DFT results

Compound	System	Method	Remark	Adsorption energy E_ads (negative = exothermic) [eV]
CH₃ on fluorinated α-Al₂O₃(0001) with 15.3 bridging F/nm²	adsorbed without dissociation, 0.73/nm²	HSE06-D3//r²SCAN+rVV10	not checked against measurements	-0.13